Calculated properties

TM gives Nb3Ta7 (C2/m) (on the lattice of Nb3Mo7) a density of states N(E) averaged over approximately E_F ± 0.2 eV of 1.203 states/eV per atom.